DFT results

formula & symmetry & method & result \\
\hline
Nb3Mo13(01-11) slab & R-3m & r2SCAN & specific surface energy 3.2 J/m^2 \\
Ag2Ga2Te3Se & C2 & r2SCAN+rVV10 & average volume per atom 29 A^3/atom \\